Computed values

| compound | symmetry | method | real part of the dielectric constant at a wavelength of 633 nm | absorptive part ε_2 of the complex permittivity for 633 nm light |
|---|---|---|---|---|
| SrSeF | Immm, orthorhombic | DFT (r2SCAN) | 14 | 0.47 |